According to r²SCAN, Ni3S4 (Fd-3m) has a shear modulus G of 51.3 GPa, a Young's modulus of 132 GPa, a transverse contraction ratio of 0.28, a density ρ of 4.84 g/cm^3, a hydrostatic bulk modulus of 101 GPa and a universal elastic anisotropy index of 0.00. Measurements on it find a density of 4.7 g/cm³. At the r²SCAN level, Ti₁₁Se₄ (C2/m, no. 12) shows a shear modulus G of 71.1 GPa, a Young's modulus of 179 GPa, a transverse contraction ratio of 0.26, a density ρ of 5.62 g/cm^3, a hydrostatic bulk modulus of 123 GPa and a universal elastic anisotropy index of 0.17. At the r²SCAN level, Ca₆Ag₅Sn (Immm, no. 71) shows a shear modulus G of 20.3 GPa, a Young's modulus of 52.2 GPa, a transverse contraction ratio of 0.29, a density ρ of 4.86 g/cm^3, a hydrostatic bulk modulus of 41.1 GPa and a universal elastic anisotropy index of 0.32. According to r2SCAN+U, Cs2KCeF6 (Fm-3m) has a shear modulus G of 14.6 GPa, a Young's modulus of 37.8 GPa, a transverse contraction ratio of 0.30, a density ρ of 4.12 g/cm^3, a hydrostatic bulk modulus of 31.5 GPa and a universal elastic anisotropy index of 1.6. At the r2SCAN+U level, ZnCo₂F₆ (P-31m, no. 162) shows a shear modulus G of 39.4 GPa, a Young's modulus of 106 GPa, a transverse contraction ratio of 0.34, a density ρ of 4.82 g/cm^3, a hydrostatic bulk modulus of 107 GPa and a universal elastic anisotropy index of 0.60. At the r²SCAN level, Ti₅Ru₃ (P4/mmm, no. 123) shows a shear modulus G of 96.7 GPa, a Young's modulus of 248 GPa, a transverse contraction ratio of 0.28, a density ρ of 7.53 g/cm^3, a hydrostatic bulk modulus of 188 GPa and a universal elastic anisotropy index of 0.29. According to r²SCAN, CaCo2GeC (Cmcm) has a shear modulus G of 76.8 GPa, a Young's modulus of 194 GPa, a transverse contraction ratio of 0.27, a density ρ of 5.95 g/cm^3, a hydrostatic bulk modulus of 138 GPa and a universal elastic anisotropy index of 0.22. According to r²SCAN, Ni₂InSn (Pmm2, no. 25) has a shear modulus G of 52.6 GPa, a Young's modulus of 138 GPa, a transverse contraction ratio of 0.31, a density ρ of 8.58 g/cm^3, a hydrostatic bulk modulus of 123 GPa and a universal elastic anisotropy index of 0.27. According to r²SCAN, Ba3Sr3Ca8 (C2/m) has a shear modulus G of 7.2 GPa, a Young's modulus of 18.3 GPa, a transverse contraction ratio of 0.27, a density ρ of 2.33 g/cm^3, a hydrostatic bulk modulus of 13.1 GPa and a universal elastic anisotropy index of 4.0. At the r²SCAN level, Tl2SrO4 (Pnma) shows a shear modulus G of 44.6 GPa, a Young's modulus of 119 GPa, a transverse contraction ratio of 0.33, a density ρ of 9.15 g/cm^3, a hydrostatic bulk modulus of 116 GPa and a universal elastic anisotropy index of 0.06. At the r²SCAN level, La₂Pt₄Si₃Sb (P-4m2, no. 115) shows a shear modulus G of 43.5 GPa, a Young's modulus of 118 GPa, a transverse contraction ratio of 0.36, a density ρ of 10.8 g/cm^3, a hydrostatic bulk modulus of 141 GPa and a universal elastic anisotropy index of 0.51. According to r²SCAN, BaZn₃(BO₃)₂F₂ (P-3, no. 147) has a shear modulus G of 47.2 GPa, a Young's modulus of 121 GPa, a transverse contraction ratio of 0.29, a density ρ of 5.10 g/cm^3, a hydrostatic bulk modulus of 78.4 GPa and a universal elastic anisotropy index of 1.6.